DFT results

Within B2GP-PLYP-D3(BJ)//ωB97X-D3(BJ), gaseous CoCp⁺ (quartet, cation of: (cyclopentadienyl)cobalt) (remark: the doublet is spin-contaminated, so the true gap may differ much) is found to have a ΔE_el(quartet → doublet) of 0.59 eV. Within PBE0-D3(BJ)//ωB97X-D3(BJ), gaseous Rh(OH)⁺ (quartet, cation of: hydroxorhodium) (remark: the doublet is spin-contaminated, so the true gap may differ much; a ground state's spin is unsure) is found to have a ΔE_el(quartet → doublet) of 0.15 eV. Within PBE0-D3(BJ)//ωB97X-D3(BJ), gaseous TiCpMe⁻ (quartet, anion of: (cyclopentadienyl)(methyl)titanium) (remark: the doublet is spin-contaminated, so the true gap may differ much; a ground state's spin is unsure; more diffuse functions might bind the anion more) is found to have a ΔE_el(quartet → doublet) of 0.18 eV. gaseous MoF(NH2)⁺ (quartet, cation of: amidofluoromolybdenum) was studied in PBE0-D3(BJ)//ωB97X-D3(BJ) (remark: the doublet is spin-contaminated, so the true gap may differ much), where its ΔE_el(quartet → doublet) equals 0.63 eV. gaseous Ni(OH)2⁺ (quartet, cation of: dihydroxonickel) was studied in ωB97M-V//ωB97X-D3(BJ) (remark: the doublet is spin-contaminated, so the true gap may differ much), where its ΔE_el(quartet → doublet) equals 0.31 eV. gaseous NiO⁻ (quartet, anion of: nickel monoxide) was studied in ωB97M-V//ωB97X-D3(BJ) (remark: the doublet is spin-contaminated, so the true gap may differ much; a ground state's spin is unsure), where its ΔE_el(quartet → doublet) equals 0.08 eV. gaseous RhFCl2⁺ (quartet, cation of: dichlorofluororhodium) was studied in ωB97M-V//ωB97X-D3(BJ) (remark: a ground state's spin is unsure), where its ΔE_el(quartet → doublet) equals 0.14 eV. Within B2GP-PLYP-D3(BJ)//ωB97X-D3(BJ), gaseous Mo(MeCp)2⁺ (quartet, cation of: bis(methylcyclopentadienyl)molybdenum) (remark: the doublet is spin-contaminated, so the true gap may differ much) is found to have a ΔE_el(quartet → doublet) of 0.48 eV. Within r²SCAN-D4//ωB97X-D3(BJ), gaseous RhOBr⁺ (quartet, cation of: bromooxorhodium) (remark: the doublet is spin-contaminated, so the true gap may differ much; a ground state's spin is unsure) is found to have a ΔE_el(quartet → doublet) of 0.14 eV. Within r²SCAN-D4//ωB97X-D3(BJ), gaseous TiHCl⁻ (quartet, anion of: chlorohydridotitanium) (remark: a ground state's spin is unsure) is found to have a ΔE_el(quartet → doublet) of 0.27 eV. Within PBE0-D3(BJ)//ωB97X-D3(BJ), gaseous IrCl⁺ (quartet, cation of: iridium monochloride) (remark: the doublet is spin-contaminated, so the true gap may differ much) is found to have a ΔE_el(quartet → doublet) of 0.44 eV. gaseous RhCl2Br⁻ (quartet, anion of: bromodichlororhodium) was studied in ωB97M-V//ωB97X-D3(BJ) (remark: a ground state's spin is unsure), where its ΔE_el(quartet → doublet) equals 0.01 eV.